Simulation summary

* Zn2SnO4 (P4122) with 6.25% of the O sites occupied by F (3.1×10²¹ cm⁻³), neutral dopants in a periodic supercell, site with 3 Zn and 1 Sn neighbours, lattice fixed at the undoped host's r2SCAN values, site symmetry 1, without spin-orbit coupling: LAK on r2SCAN geometries (remark: the same calculation in HSE06 missed its lab check; another form is close in energy, and other methods may prefer it) optical effective mass of the electrons 0.598 m_e, unscreened plasma energy 2.67 eV
* HfO2, recoiling O atom, monoclinic baddeleyite structure, axes a < b < c, β = 99°, bonded to 4 Hf, 192-atom cell at 0 K, kicked along [1 0.58 -0.25], 31° from pointing at a bonded neighbour, on a line that passes 1.0 Å from the O atom 2.8 Å ahead: r2SCAN molecular dynamics (remark: not checked against measurements) energy stored in the relaxed damage (after a recoil of 35.7 eV) 5.34 eV
* an O dangling bond (backed by three Hf) near the interface of amorphous HfO2 on monolayer WS2, 1.8 Å into the amorphous HfO2 from interface 1, total charge 0, reaction: O-H + H′2 → O-H′ + HH′: r2SCAN+rVV10 + transition-state theory with a kT/h prefactor (remark: one path at one site in one model; an end point may not be fully relaxed; more than one step, with one saddle converged; not checked against measurements) log10 of the zero-point-corrected forward rate per second (at 125 °C) 0.2, log10 of the zero-point-corrected forward rate per second (at 400 °C) 5.6
* gaseous TeH(NMe2), name: (dimethylamido)hydridotellurium: G0W0@ωB97X-D3(BJ)//ωB97X-D3(BJ) (remark: not checked against measurements) binding energy of occupied level 8 (counted from the highest, with levels of like energy grouped) 15.8 eV, binding energy of occupied level 9 (counted from the highest, with levels of like energy grouped) 19.0 eV, binding energy of occupied level 10 (counted from the highest, with levels of like energy grouped) 21.1 eV, binding energy of occupied level 11 (counted from the highest, with levels of like energy grouped) 23.1 eV, binding energy of occupied level 12 (counted from the highest, with levels of like energy grouped) 27.9 eV
* Zn4SeS3 (P-43m), Bi atom occupying a S lattice site, ordered phase of the alloy, optimal growth conditions for incorporation, chemical potentials of 0 eV (Bi) and -1.97 eV (S) relative to their elemental references: r2SCAN with HSE06 band edges (remark: not checked against measurements) formation energy with Fermi level at valence band top (charge +2) 0.45 eV, formation energy with Fermi level at valence band top (charge +1) 0.77 eV, formation energy with Fermi level at valence band top (charge 0) 1.93 eV, formation energy with Fermi level at valence band top (charge -1) 3.62 eV, formation energy with Fermi level in mid gap 1.93 eV
* amorphous In-Ga-O with In:Ga = 1:2, O atom (bonded to 3 Ga at 1.83 to 1.93 Å), quenched sample no. 3, free of defects: r2SCAN with semicore states (remark: such values missed their lab check; a learned potential made the glass) quadrupole coupling C_Q of ¹⁷O 6.42 MHz
* underdense amorphous InGaZnO4 of density 5.24 g/cm³, O atom (neighbours Ga at 1.81 Å (which has 4 O), Ga at 1.86 Å (4 O), Zn at 2.00 Å (4 O)), quenched sample no. 8, free of defects, convolved with a 1 eV broadening function, energies calibrated on the observed peak of ZnO: LAK with a full core hole on r2SCAN geometries (remark: not checked against measurements; a learned potential made the glass) peak cross-section of the O K-edge absorption (1st of 2 peaks) 1.15 Mb, peak cross-section of the O K-edge absorption (2nd of 2 peaks) 0.80 Mb
* In-Ga-Zn oxide (amorphous, 1:3:6 metal atomic ratio), O atom (bonded to 5 Zn; to 4 Zn without the defect; 3.09 Å from the defect) at an O vacancy with one H 2.5 Å away (charge -1; as H on metal; the missing O was bonded to 1 Ga and 2 Zn; the metals nearest to the vacant site are Zn at 1.3 Å, Ga at 1.7 Å, Ga at 2.8 Å, Zn at 2.9 Å and Zn at 3.4 Å): r2SCAN (remark: not checked against measurements; a learned potential made the glass; metals trap two of the electrons, and in HSE06 such forms are almost never as stable as charge +1; without the cell's charged background, about 0.2 eV higher per unit of positive charge; with the core hole its sign may differ) initial-state O 1s binding-energy shift (relative to its element's mean in the defect-free film) -0.20 eV, initial-state O 1s binding-energy shift (relative to the same atom without the defect) -0.11 eV